Calculated properties

[Hf(C₆H₄O₂)(OH)(H₂O)₄]⁺ dissolved in water, pentagonal bipyramidal, singlet, ligand bound by 2 phenolic O; ligand, in any protonation state: catecholate
functional: ωB97M-V/SMD//B3LYP-D4 with no outer waters
q_IAO(Hf): 1.76 e
intrinsic atomic orbital charge on the catecholate ligand: -1.12 e
mean IAO fragment charge per aquo ligand: 0.20 e
intrinsic atomic orbital (IAO) charge of the hydroxo ligand: -0.45 e
IAO charge on the most positive H: 0.447 e